DFT results

Compound  Space group  Case  Method  Remark  Result
product complex for the gas-phase ligand-exchange reaction SiHCl<sub>2</sub>CH<sub>2</sub>CH<sub>3</sub> + Zn(C<sub>2</sub>H<sub>5</sub>)<sub>2</sub> → SiHCl(CH<sub>2</sub>CH<sub>3</sub>)<sub>2</sub> + Zn(C<sub>2</sub>H<sub>5</sub>)Cl  -  singlet  PBE0-D3(BJ)//ωB97X-D3(BJ)  not checked against measurements  enthalpy at 298 K with respect to the infinitely separated reactants -104.8 kJ/mol
the reaction SiO* → O* + Si* on Si-terminated Mo3Si(110) precovered with 17.7 Si per nm²  -  1.35 nm² cell  RPBE//rev-vdW-DF2  not checked against measurements; the surface itself rearranges; the search may have missed a lower arrangement of the layer  reaction energy at infinite separation of the adsorbed species -0.23 eV
Al- and Nb-codoped o-HfO<sub>2</sub> (Pca2₁), Al at 6.25% and Nb at 6.25% of the cation sublattice  -  clamped to the polar phase's (001) plane at -2% biaxial strain, in its own lowest orientation, one quasi-random Hf28Al2Nb2O64 cell  r²SCAN+rVV10  -  cell volume divided by the number of cation sites 32.83 Å^3; σ<sub>in</sub>-plane, mean (+ tensile, − compressive) 0.7 GPa
ordered Hf<sub>0.5</sub>Zr<sub>0.5</sub>O<sub>2</sub>  Pc  La-on-Zr substitution adjacent to a Ti-on-Hf substitution, polar orthorhombic phase, Hf and Zr in alternate (001) planes, charge -2, spin 1/2, about C1 symmetry, nucleus: O with 1 Ti at 2.10 Å, 2 Zr at 2.13 to 2.26 Å and 1 Hf at 2.21 Å, 2.1 Å from the atom with the most spin  DD-PBE0 on HSE06 geometries  -  ¹⁷O A<sub>iso</sub> 2.63 MHz; anisotropic ¹⁷O hyperfine coupling constant b (A∥ = a + 2b) -1.63 MHz; ¹⁷O NQCC -1.28 MHz; Voronoi atomic spin population ρ 0.014 electrons
polar orthorhombic (Pca21) ZrO2 with Se on 6.25% of the anion sites  -  stress-free, Zr32O60Se4 cell, uniform polarization reversal with oxygen crossing the cation planes, through Pbcm  r²SCAN+rVV10  -  average volume per cation in the transition-state structure 35.19 Å^3; calculated energy band gap (at the transition state) 2.4 eV
ruthenia (RuO<sub>2</sub>)  P4<sub>2</sub>/mnm  F interstitial defect, under 1 bar each of HF and H2, if no compound forms  RPBE on rescaled r²SCAN geometries  not checked against measurements; run without spin, though r2SCAN would give the crystal moments  log₁₀ solubility of F (F/host atomic ratio) at 100 °C -70.4; log₁₀ solubility of F (F/host atomic ratio) at 400 °C -40.9; log₁₀ solubility of F (F/host atomic ratio) at 800 °C -27.1
Na<sub>2</sub>Si<sub>2</sub>O<sub>5</sub> glass  -  reaction Na-O + NH3 → Na-NH2 + H-O of one molecule with one Na-O bond, at one 2.24 Å bond picked as typical, with the attacked Na bonded to 5 O, and the leaving O to 1 Si and 3 Na at angles of 86°, 116° and 120° to the bond, in the product  r²SCAN+rVV10  a learned potential made the glass; other bonds change too; the attacked bond doesn't fully break  partial charge of the attacked sodium from Bader analysis 0.87 e; Bader charge on the leaving O atom -1.55 e; atoms-in-molecules (AIM) net charge of the molecule's nitrogen -1.47 e; Bader effective charge of the H atom that undergoes transfer 0.64 e
In on Si's site near the interface of amorphous SiO2 on amorphous InGaZnO4  -  2.1 Å into the amorphous SiO2 from interface 1, at a site bonded to 4 O  HSE  one site in one model; shallow levels aren't counted; includes a wider rearrangement of the stack; its depth differs with its charge  most stable defect charge state with the Fermi energy at the amorphous InGaZnO<sub>4</sub> valence-band edge 1 e; stable charge state with the Fermi level at the conduction band minimum of a-InGaZnO<sub>4</sub> -1 e